Computed values

compound; space group; system; theory; remark; result
tetragonal SnAlV4; No. 97; -; GGA-PBEsol; -; mean atomic volume 15.3 Å3/atom
trigonal CdMnPbF6; No. 149; -; TPSSh; -; calculated E_gap 3.01 eV
trigonal Hg3Mg3Se5Te; No. 156; -; GGA-PBEsol; -; mean atomic volume 28.5 Å3/atom
Ba5MgTe5S; Cm; -; AM05; doubtful: it includes the strain energy of another functional's geometry; E_f -1.70 eV atom⁻¹
orthorhombic Fe2ZrB4; No. 71; at the lattice parameters of TaFe2B4; PBEsol+DMFT; -; "largest persistent d-electron local moment in the paramagnet 0.717 μB; largest instantaneous d-shell moment m_inst 1.837 μB; quasiparticle mass renormalisation 1.948"
monoclinic C16H11BrO; No. 14; P = 1.5 GPa; LDA; -; hole eff. mass (directional harmonic avg.) 3.371 m0
orthorhombic CaRbCsH4; No. 63; -; AM05; -; E_f -0.44 eV atom⁻¹
rhombohedral BiCo2SbO6; No. 148; -; TASK; -; total magnetic moment per atom 0.60 μB/atom
monoclinic PtCoBr6; No. 12; spins antiparallel between neighbouring (110) planes; HSE; doubtful: it includes the strain energy of another functional's geometry; energy relative to the ferromagnetically initialized state 0.45 meV per Co atom
double perovskite TaLa2LiO6; -; P = 12 GPa; r²SCAN; -; calculated Eg^dir 4.425 eV
Rb3TaTe4; I-43m; -; MACE-MPA-0 (machine-learned potential); -; E_f -0.81 eV atom⁻¹
trirutile-type Bi2MgO6; -; [110] axis strained uniaxially by +1.5%; SevenNet-l3i5 (machine-learned potential); -; mean atomic volume 13.6 Å3/atom
trigonal YGeTaO6; No. 149; -3% (0001) biaxial strain, out-of-plane dimension fixed; HSE; -; "calculated Eg^dir 5.665 eV; median photon energy hν for optical transitions 11.45 eV"
CaMg2Hf9O3; P-3m1; -; MACE-MPA-0 (machine-learned potential); -; E_f -0.91 eV atom⁻¹
triclinic AlAgGeS4; No. 1; -; GGA-PBEsol; doubtful: it relaxed to a cell whose proportions differ from the given one's by over 8%; "median photon energy hν for optical transitions 4.494 eV; energy relative to the I-4 ordering 84.70 meV atom⁻¹"
monoclinic PdZr3Si3; No. 12; -; N12; doubtful: it includes the strain energy of another functional's geometry; E_f -1.17 eV atom⁻¹